DFT results

formula	case	theory	remark	shortest Co-Co distance within the cluster [Å]	shortest distance to a surface Ge atom [Å]	net Bader charge on the cluster [e]	net Hirshfeld spin moment on the cluster [μB]	adhesion energy against the free cluster frozen in this shape (positive if bound) [eV]
cluster of 3 cobalt atoms on bare Si0.5Ge0.5(100) p(2×2) with buckled (asymmetric) dimers	lowest form found, including any reaction with the surface	r²SCAN+rVV10	an atom lies within the surface; it reacts with the surface, and a lower structure may well be missing	2.70	2.19	-0.81	2.5	9.72